Computed values

Within r2SCAN meta-GGA, dilute-limit As incorporation in Nb5Ge3 in I4/mcm, tetragonal (remark: it replaces Ge) is found to have an enthalpy of dissolution per solute atom at saturation of 0.05 eV and a ΔV on adding the solute of -0.6 Å³ per solute atom.